Computed values

a-InGaZnO₄ model prepared by cooling at 3 K/ps, In atom (bonded to 6 O; 3.99 Å from the defect) at an O vacancy holding one H (charge +1; as H on metal; the missing O was bonded to 2 Ga and 2 Zn; nearest metals Zn at 1.6 Å, Zn at 2.2 Å, Ga at 2.3 Å, Ga at 2.6 Å and Ga at 3.5 Å)
functional: LAK on r2SCAN geometries
remark: such values missed their lab check, which had only other elements; a learned potential made the glass
quadrupole coupling C_Q of ¹¹⁵In: 217 MHz

amorphous In2O3, In atom (bonded to 5 O at 2.08 to 2.18 Å), defect-free, quenched sample 2
functional: r2SCAN with semicore states
remark: such values missed their lab check, which had only other elements; a learned potential made the glass
quadrupole coupling C_Q of ¹¹⁵In: 301 MHz